Relaxed structures from a DFT study of As on Ge's site at the perfect screw dislocation in Ge (Fd-3m)

They can include metastable forms and reference structures, such as a clean host or a free molecule. Learned potentials proposed many of the starting structures, and made any amorphous part.

The defect in the dipole's cell (AsGe575, charge +1), relaxed in r2SCAN:
576
Lattice="21.2816 -19.7002 2.0054 20.7081 19.7002 -2.014 0 0 16.0607" pbc="T T T"
Ge 30.175 10.251 -1.004
Ge 27.84 9.48 -0.774
Ge 13.868 6.904 -0.658
Ge 13.87 9.362 -0.723
Ge 25.522 6.196 -0.561
Ge 16.188 10.206 -0.582
Ge 23.175 10.287 -0.566
Ge 25.487 13.59 -0.607
Ge 18.555 6.139 -0.487
Ge 20.869 6.984 -0.477
Ge 20.857 9.443 -0.522
Ge 16.187 12.667 -0.548
Ge 23.166 12.748 -0.514
Ge 18.502 13.507 -0.471
Ge 18.588 3.681 -0.342
Ge 18.477 15.966 -0.335
Ge 20.782 16.821 -0.312
Ge 20.718 19.276 -0.056
Ge 14.191 -0.475 0.048
Ge 16.449 0.377 -0.033
Ge 40.812 0.401 0.003
Ge 5.839 0.469 0.084
Ge 30.069 0.55 0.289
Ge 25.753 -3.66 0.411
Ge 14.115 -2.939 0.373
Ge 5.717 2.918 0.372
Ge 36.071 3.621 0.398
Ge 33.756 2.755 0.523
Ge 28.071 -2.814 0.558
Ge 8.05 3.669 0.629
Ge 11.826 -6.296 0.746
Ge 11.836 -3.876 0.667
Ge 8.049 6.148 0.732
Ge 30.464 -6.97 0.872
Ge 31.349 6.97 0.878
Ge 10.358 9.42 1.013
Ge 31.36 9.431 0.953
Ge 9.473 -6.988 1.083
Ge 10.362 6.952 1.092
Ge 32.778 -6.167 1.23
Ge 28.995 6.279 1.215
Ge 12.696 10.194 1.239
Ge 32.775 -3.688 1.333
Ge 28.986 3.859 1.294
Ge 26.677 10.289 1.285
Ge 26.674 12.758 1.347
Ge 7.064 -2.776 1.438
Ge 12.755 2.798 1.404
Ge 15.052 6.107 1.398
Ge 17.362 9.402 1.443
Ge 24.35 9.472 1.423
Ge 15.013 13.483 1.448
Ge 15.073 3.644 1.55
Ge 22.042 6.169 1.538
Ge 17.372 6.943 1.493
Ge 24.357 7.013 1.457
Ge 19.679 10.244 1.485
Ge 19.668 12.702 1.531
Ge 21.982 13.546 1.519
Ge 4.749 -3.642 1.562
Ge 35.108 -2.939 1.589
Ge 26.707 2.922 1.589
Ge 10.755 -0.568 1.673
Ge 19.761 2.859 1.702
Ge 22.067 3.709 1.678
Ge 21.949 16.003 1.664
Ge 34.983 -0.491 1.878
Ge 26.633 0.458 1.913
Ge 17.543 -0.454 2.037
Ge 24.375 -0.395 1.994
Ge 2.291 0.438 1.988
Ge 12.972 0.369 1.963
Ge 19.842 0.405 1.982
Ge 37.302 0.372 1.985
Ge 6.975 -0.342 2.115
Ge 20.039 -16.844 2.272
Ge 22.345 -15.989 2.295
Ge 22.237 -3.694 2.302
Ge 17.595 -2.912 2.278
Ge 24.543 -2.841 2.347
Ge 22.325 -13.531 2.427
Ge 19.957 -6.999 2.438
Ge 22.269 -6.152 2.446
Ge 15.287 -3.755 2.383
Ge 37.253 2.82 2.354
Ge 4.547 3.736 2.387
Ge 17.652 -12.769 2.473
Ge 24.638 -12.687 2.509
Ge 17.647 -10.308 2.526
Ge 24.639 -10.227 2.538
Ge 19.96 -9.458 2.483
Ge 15.299 -6.212 2.522
Ge 15.332 -13.611 2.567
Ge 26.958 -6.92 2.62
Ge 10.624 -2.893 2.613
Ge 12.988 -9.496 2.736
Ge 26.953 -9.378 2.686
Ge 12.987 -7.046 2.742
Ge 29.312 -3.651 2.694
Ge 32.545 3.638 2.66
Ge 29.296 -6.125 2.815
Ge 9.203 3.006 2.763
Ge 32.541 6.107 2.803
Ge 30.098 0.594 2.93
Ge 9.104 0.596 3.047
Ge 30.174 10.266 3.017
Ge 33.981 -7.053 3.236
Ge 8.298 -6.131 3.162
Ge 30.194 3.004 3.215
Ge 11.552 6.113 3.171
Ge 8.315 -3.656 3.282
Ge 11.555 3.642 3.315
Ge 27.843 7.019 3.287
Ge 13.864 9.399 3.299
Ge 27.843 9.479 3.273
Ge 31.622 -2.891 3.362
Ge 13.875 6.933 3.364
Ge 16.19 10.215 3.434
Ge 23.172 10.278 3.447
Ge 25.483 13.577 3.395
Ge 18.547 6.131 3.525
Ge 25.522 6.202 3.462
Ge 20.863 6.977 3.533
Ge 20.854 9.436 3.49
Ge 16.181 12.673 3.468
Ge 23.165 12.738 3.497
Ge 18.496 13.516 3.546
Ge 36.282 -3.758 3.593
Ge 3.544 -2.839 3.631
Ge 16.264 2.818 3.617
Ge 25.54 3.744 3.591
Ge 38.59 -2.913 3.696
Ge 23.236 2.895 3.708
Ge 18.576 3.672 3.669
Ge 18.47 15.976 3.685
Ge 20.776 16.825 3.708
Ge 38.534 -0.455 3.936
Ge 27.969 -0.341 3.865
Ge 3.38 -0.394 3.984
Ge 21.005 -0.418 4.021
Ge 16.309 0.372 3.988
Ge 23.287 0.441 3.99
Ge 33.966 0.37 4.013
Ge 40.837 0.398 3.99
Ge 20.694 19.279 3.988
Ge 13.99 -0.489 4.098
Ge 5.638 0.456 4.066
Ge 23.523 -16.807 4.274
Ge 18.859 -16.035 4.315
Ge 18.766 -3.731 4.305
Ge 21.069 -2.873 4.276
Ge 31.75 -0.568 4.304
Ge 21.145 -12.731 4.442
Ge 18.787 -6.193 4.437
Ge 25.744 -3.637 4.421
Ge 14.11 -2.938 4.387
Ge 5.717 2.919 4.389
Ge 36.064 3.64 4.427
Ge 18.828 -13.575 4.456
Ge 25.814 -13.508 4.514
Ge 21.159 -10.273 4.483
Ge 16.482 -9.486 4.549
Ge 23.466 -9.409 4.526
Ge 16.472 -7.028 4.519
Ge 23.458 -6.948 4.477
Ge 28.061 -2.776 4.541
Ge 14.161 -12.79 4.623
Ge 25.777 -6.104 4.579
Ge 11.778 -3.688 4.643
Ge 33.744 2.797 4.573
Ge 28.133 -12.689 4.696
Ge 14.165 -10.334 4.696
Ge 28.126 -10.231 4.711
Ge 11.779 -6.167 4.747
Ge 7.995 3.857 4.685
Ge 8.006 6.277 4.763
Ge 30.467 -6.985 4.893
Ge 31.354 6.95 4.881
Ge 30.457 -9.445 4.969
Ge 10.366 9.428 5.028
Ge 31.353 9.416 4.961
Ge 9.464 -6.968 5.11
Ge 10.36 6.967 5.101
Ge 32.823 -6.296 5.23
Ge 29.039 6.149 5.244
Ge 32.832 -3.876 5.308
Ge 29.042 3.67 5.348
Ge 12.694 10.212 5.284
Ge 26.658 10.315 5.299
Ge 7.074 -2.818 5.419
Ge 15.052 6.091 5.411
Ge 24.343 9.472 5.44
Ge 26.656 12.771 5.367
Ge 12.766 2.76 5.452
Ge 17.371 6.937 5.509
Ge 24.347 7.013 5.474
Ge 17.363 9.4 5.456
Ge 19.682 10.242 5.498
Ge 19.673 12.703 5.541
Ge 15.016 13.485 5.472
Ge 21.99 13.549 5.53
Ge 4.755 -3.662 5.563
Ge 35.112 -2.939 5.602
Ge 26.709 2.922 5.605
Ge 15.082 3.624 5.569
Ge 22.033 6.173 5.552
Ge 9.073 0.549 5.688
Ge 19.753 2.861 5.713
Ge 22.059 3.715 5.689
Ge 21.961 16.01 5.674
Ge 35.186 -0.475 5.927
Ge 26.833 0.473 5.894
Ge 17.535 -0.454 6
Ge 6.858 -0.39 5.979
Ge 24.513 -0.386 6.003
Ge 19.817 0.406 5.969
Ge 37.446 0.377 6.008
Ge 12.854 0.325 6.127
Ge 2.287 0.433 6.055
Ge 20.046 -16.847 6.281
Ge 22.351 -15.999 6.31
Ge 22.247 -3.678 6.322
Ge 17.584 -2.909 6.282
Ge 22.339 -13.532 6.428
Ge 15.28 -3.758 6.401
Ge 24.561 -2.833 6.373
Ge 37.277 2.823 6.36
Ge 4.545 3.734 6.4
Ge 17.648 -12.766 6.486
Ge 24.654 -12.701 6.524
Ge 24.634 -10.245 6.539
Ge 19.943 -9.443 6.465
Ge 19.966 -6.976 6.468
Ge 15.294 -6.215 6.528
Ge 22.281 -6.139 6.458
Ge 15.328 -13.601 6.596
Ge 17.631 -10.31 6.557
Ge 26.952 -6.948 6.626
Ge 9.205 2.872 6.63
Ge 12.975 -9.496 6.718
Ge 26.96 -9.413 6.7
Ge 12.974 -7.036 6.705
Ge 29.271 -3.66 6.678
Ge 32.505 3.635 6.71
Ge 29.276 -6.131 6.823
Ge 10.626 -3.021 6.777
Ge 32.518 6.11 6.829
Ge 31.719 -0.615 6.945
Ge 30.171 10.251 7.027
Ge 10.726 -0.612 7.062
Ge 8.277 -6.126 7.188
Ge 31.623 -3.025 7.23
Ge 11.532 6.108 7.178
Ge 33.976 -7.031 7.303
Ge 8.275 -3.657 7.331
Ge 11.514 3.635 7.299
Ge 27.833 7.029 7.251
Ge 13.873 9.362 7.307
Ge 27.836 9.48 7.257
Ge 30.194 2.873 7.378
Ge 13.87 6.904 7.372
Ge 16.19 10.207 7.448
Ge 25.487 13.591 7.424
Ge 18.555 6.14 7.543
Ge 25.521 6.196 7.469
Ge 20.857 9.444 7.509
Ge 23.175 10.287 7.464
Ge 16.188 12.667 7.482
Ge 23.166 12.748 7.516
Ge 36.279 -3.758 7.606
Ge 3.566 -2.842 7.636
Ge 16.283 2.827 7.644
Ge 25.535 3.739 7.609
Ge 20.869 6.984 7.553
Ge 18.503 13.508 7.559
Ge 38.583 -2.911 7.722
Ge 23.227 2.895 7.714
Ge 18.588 3.682 7.688
Ge 18.477 15.966 7.696
Ge 20.783 16.822 7.717
Ge 33.848 0.321 7.878
Ge 38.53 -0.458 8.005
Ge 3.521 -0.393 8.006
Ge 20.981 -0.416 8.009
Ge 27.849 -0.389 8.029
Ge 16.448 0.381 7.997
Ge 23.282 0.438 7.956
Ge 40.812 0.402 8.033
Ge 20.718 19.277 7.975
Ge 14.19 -0.473 8.079
Ge 5.839 0.469 8.114
Ge 23.519 -16.808 8.301
Ge 18.879 -16.025 8.328
Ge 18.754 -3.716 8.313
Ge 21.061 -2.87 8.29
Ge 30.067 0.547 8.32
Ge 25.748 -3.662 8.441
Ge 14.113 -2.936 8.403
Ge 5.719 2.917 8.404
Ge 36.071 3.62 8.43
Ge 18.816 -13.561 8.474
Ge 25.819 -13.508 8.545
Ge 21.154 -12.766 8.465
As 21.144 -10.261 8.507
Ge 23.504 -9.404 8.547
Ge 16.457 -7.024 8.535
Ge 23.442 -6.94 8.499
Ge 18.77 -6.176 8.453
Ge 14.142 -12.778 8.645
Ge 16.458 -9.482 8.57
Ge 25.777 -6.128 8.594
Ge 28.069 -2.818 8.588
Ge 33.755 2.755 8.553
Ge 14.135 -10.31 8.707
Ge 11.834 -3.875 8.698
Ge 8.051 3.668 8.66
Ge 28.13 -12.667 8.763
Ge 28.13 -10.214 8.757
Ge 11.823 -6.295 8.777
Ge 8.051 6.147 8.764
Ge 30.464 -6.97 8.902
Ge 31.348 6.97 8.909
Ge 30.466 -9.437 8.983
Ge 10.362 9.42 9.042
Ge 31.355 9.431 8.982
Ge 9.47 -6.988 9.114
Ge 10.364 6.952 9.122
Ge 28.994 6.278 9.245
Ge 32.778 -6.168 9.261
Ge 28.985 3.858 9.324
Ge 12.698 10.193 9.268
Ge 26.676 10.29 9.317
Ge 32.776 -3.688 9.364
Ge 12.755 2.799 9.435
Ge 15.053 6.108 9.429
Ge 26.673 12.759 9.378
Ge 7.064 -2.776 9.469
Ge 17.372 6.944 9.523
Ge 24.357 7.013 9.488
Ge 17.363 9.403 9.473
Ge 24.349 9.473 9.454
Ge 19.68 10.245 9.516
Ge 15.014 13.483 9.478
Ge 21.982 13.547 9.549
Ge 4.749 -3.641 9.593
Ge 35.109 -2.939 9.62
Ge 26.706 2.921 9.619
Ge 15.073 3.646 9.581
Ge 22.042 6.17 9.569
Ge 19.669 12.703 9.561
Ge 10.755 -0.567 9.703
Ge 19.761 2.86 9.732
Ge 22.067 3.71 9.708
Ge 21.949 16.004 9.694
Ge 34.983 -0.491 9.909
Ge 26.633 0.458 9.944
Ge 24.375 -0.394 10.025
Ge 2.29 0.44 10.015
Ge 12.971 0.371 9.994
Ge 19.842 0.406 10.013
Ge 37.302 0.372 10.016
Ge 17.541 -0.45 10.066
Ge 6.975 -0.341 10.145
Ge 20.038 -16.843 10.307
Ge 22.342 -15.987 10.321
Ge 22.237 -3.688 10.334
Ge 17.592 -2.908 10.309
Ge 15.285 -3.752 10.413
Ge 24.544 -2.84 10.379
Ge 37.252 2.82 10.387
Ge 4.547 3.737 10.417
Ge 22.333 -13.522 10.484
Ge 17.647 -12.775 10.516
Ge 24.649 -12.693 10.542
Ge 17.631 -10.316 10.548
Ge 19.961 -6.978 10.459
Ge 22.275 -6.145 10.488
Ge 15.325 -13.613 10.599
Ge 24.635 -10.237 10.594
Ge 19.946 -9.441 10.552
Ge 15.295 -6.208 10.555
Ge 10.624 -2.892 10.644
Ge 26.954 -9.377 10.713
Ge 26.957 -6.92 10.654
Ge 29.31 -3.652 10.725
Ge 32.545 3.638 10.691
Ge 12.981 -9.496 10.768
Ge 12.984 -7.045 10.772
Ge 29.297 -6.125 10.845
Ge 9.203 3.006 10.794
Ge 32.541 6.107 10.834
Ge 30.097 0.594 10.96
Ge 30.174 10.266 11.048
Ge 9.104 0.596 11.078
Ge 8.298 -6.13 11.193
Ge 30.194 3.003 11.245
Ge 11.552 6.114 11.202
Ge 33.982 -7.053 11.266
Ge 8.314 -3.655 11.313
Ge 11.555 3.643 11.346
Ge 27.844 7.02 11.317
Ge 13.865 9.399 11.33
Ge 27.844 9.48 11.303
Ge 31.622 -2.892 11.392
Ge 13.875 6.933 11.395
Ge 25.483 13.579 11.426
Ge 25.522 6.202 11.493
Ge 20.854 9.437 11.521
Ge 16.19 10.214 11.465
Ge 23.172 10.278 11.478
Ge 16.181 12.673 11.498
Ge 23.164 12.738 11.528
Ge 36.282 -3.759 11.623
Ge 16.265 2.819 11.648
Ge 25.54 3.744 11.621
Ge 18.547 6.132 11.556
Ge 20.863 6.977 11.564
Ge 18.496 13.516 11.577
Ge 38.589 -2.914 11.726
Ge 3.544 -2.836 11.661
Ge 23.236 2.895 11.738
Ge 18.576 3.672 11.7
Ge 18.47 15.975 11.716
Ge 20.776 16.825 11.738
Ge 27.969 -0.341 11.896
Ge 38.534 -0.456 11.967
Ge 3.379 -0.391 12.014
Ge 16.309 0.372 12.019
Ge 23.288 0.441 12.021
Ge 33.966 0.369 12.044
Ge 40.835 0.399 12.02
Ge 20.694 19.279 12.019
Ge 13.99 -0.488 12.129
Ge 21.005 -0.418 12.052
Ge 5.638 0.458 12.096
Ge 23.522 -16.804 12.305
Ge 18.766 -3.731 12.33
Ge 21.07 -2.873 12.311
Ge 31.75 -0.568 12.334
Ge 18.859 -16.034 12.35
Ge 14.111 -2.937 12.418
Ge 5.715 2.92 12.421
Ge 18.828 -13.574 12.498
Ge 21.144 -12.729 12.493
Ge 21.159 -10.272 12.536
Ge 16.473 -7.028 12.547
Ge 23.458 -6.948 12.519
Ge 18.787 -6.193 12.474
Ge 25.745 -3.637 12.454
Ge 36.064 3.641 12.46
Ge 25.815 -13.507 12.557
Ge 16.482 -9.486 12.585
Ge 23.467 -9.409 12.577
Ge 25.778 -6.104 12.614
Ge 28.061 -2.776 12.572
Ge 33.745 2.797 12.603
Ge 14.162 -12.79 12.657
Ge 28.134 -12.688 12.726
Ge 14.165 -10.335 12.72
Ge 28.129 -10.231 12.741
Ge 11.778 -3.687 12.674
Ge 7.994 3.859 12.716
Ge 11.779 -6.166 12.779
Ge 8.005 6.278 12.795
Ge 30.467 -6.985 12.924
Ge 31.356 6.95 12.912
Ge 30.459 -9.445 12.995
Ge 31.357 9.416 12.99
Ge 9.465 -6.967 13.141
Ge 10.359 6.968 13.131
Ge 10.364 9.429 13.058
Ge 32.823 -6.297 13.26
Ge 32.831 -3.877 13.338
Ge 29.041 6.15 13.274
Ge 12.693 10.212 13.314
Ge 26.66 10.316 13.33
Ge 7.074 -2.817 13.45
Ge 29.043 3.671 13.378
Ge 15.051 6.091 13.442
Ge 26.657 12.772 13.397
Ge 12.766 2.76 13.483
Ge 17.371 6.937 13.54
Ge 24.348 7.013 13.505
Ge 17.362 9.399 13.487
Ge 24.344 9.473 13.471
Ge 19.682 10.242 13.529
Ge 15.015 13.484 13.503
Ge 4.755 -3.66 13.593
Ge 35.11 -2.941 13.632
Ge 26.71 2.922 13.635
Ge 15.082 3.623 13.6
Ge 22.034 6.173 13.582
Ge 19.673 12.703 13.572
Ge 21.989 13.549 13.561
Ge 9.072 0.55 13.719
Ge 19.754 2.86 13.743
Ge 22.059 3.715 13.719
Ge 21.96 16.01 13.705
Ge 26.833 0.474 13.924
Ge 17.537 -0.458 14.03
Ge 35.184 -0.478 13.957
Ge 6.857 -0.389 14.009
Ge 24.514 -0.386 14.034
Ge 19.818 0.405 14.001
Ge 37.443 0.373 14.038
Ge 2.287 0.434 14.086
Ge 12.855 0.325 14.158
Ge 20.046 -16.848 14.315
Ge 22.351 -15.998 14.338
Ge 17.587 -2.914 14.313
Ge 15.282 -3.76 14.431
Ge 22.249 -3.684 14.354
Ge 24.561 -2.833 14.405
Ge 37.275 2.816 14.391
Ge 4.542 3.737 14.43
Ge 22.332 -13.539 14.483
Ge 17.653 -12.758 14.529
Ge 19.963 -9.45 14.534
Ge 19.963 -6.992 14.49
Ge 22.277 -6.144 14.5
Ge 15.335 -13.599 14.628
Ge 24.645 -12.693 14.558
Ge 17.65 -10.299 14.577
Ge 24.639 -10.235 14.595
Ge 15.299 -6.218 14.561
Ge 12.981 -9.497 14.748
Ge 26.962 -9.415 14.726
Ge 12.977 -7.037 14.734
Ge 26.953 -6.949 14.661
Ge 29.271 -3.659 14.709
Ge 9.204 2.873 14.661
Ge 32.506 3.637 14.74
Ge 10.627 -3.021 14.808
Ge 29.276 -6.13 14.853
Ge 32.521 6.111 14.86
Ge 31.718 -0.615 14.975
Ge 10.726 -0.612 15.092
Ge 8.278 -6.126 15.219
Ge 11.53 6.109 15.209
Ge 33.976 -7.031 15.333
Ge 31.623 -3.025 15.26
Ge 11.514 3.635 15.329
Ge 27.835 7.03 15.281
Ge 8.276 -3.657 15.362
Ge 30.196 2.875 15.409
Ge 36.278 -3.759 15.636
Ge 25.536 3.739 15.639
Ge 3.565 -2.841 15.667
Ge 16.283 2.824 15.674
Ge 23.228 2.894 15.744
Ge 38.582 -2.912 15.752
Ge 33.848 0.321 15.908
Ge 38.53 -0.459 16.035
Ge 3.52 -0.392 16.037
Ge 20.982 -0.419 16.04
Ge 23.282 0.438 15.986
Ge 27.851 -0.386 16.059
Ge 23.517 -16.809 16.332
Ge 18.757 -3.725 16.345
Ge 21.062 -2.872 16.32
Ge 18.871 -16.026 16.358
Ge 18.839 -13.569 16.504
Ge 21.151 -12.723 16.493
Ge 21.148 -10.265 16.537
Ge 23.455 -6.958 16.53
Ge 18.779 -6.185 16.485
Ge 25.814 -13.505 16.576
Ge 16.471 -9.488 16.599
Ge 23.462 -9.417 16.58
Ge 16.465 -7.03 16.565
Ge 25.774 -6.122 16.624
Ge 14.145 -12.776 16.675
Ge 14.145 -10.308 16.736
Ge 28.126 -12.666 16.793
Ge 28.129 -10.212 16.787
Ge 30.464 -9.437 17.013
